Calculations on the etch step *OH + *OH → *O + H2O(g) (H2O forming from OH and a neighbouring OH; once the site has reacted with 2 HCl) on bare α-Al2O3(1-102) (1.22 nm² cell) with r²SCAN+rVV10 (remark: not checked against measurements; the initial surface may have a lower form) yield an activation barrier of 1.55 eV and a reverse barrier (from the adsorbed products) of 0.08 eV.

With PBE0-D3(BJ) on r²SCAN+rVV10 geometries, we obtain for the reaction B-N + HBr → B-Br + H-N of one molecule with one B-N bond in amorphous sp²-bonded BN (at one 1.44 Å bond picked as typical, with the attacked B bonded to 3 N, and the leaving N to 3 B at angles of 110° and 119° to the bond) (remark: not checked against measurements; the glass is a bond-switching model) an energy of the molecule beside the bond before it reacts (relative to the free gas and the empty glass) of 0.37 eV.